Crystal; Symmetry; System; Functional; Calculated minimum direct band gap [eV]
Mg2CdHgTe4; Cm; +2% biaxial strain in the (010) plane; DFT-PBE; 0.722
TiS₂; P6₃mc; in the unit cell of SnS₂; LAK; 0.628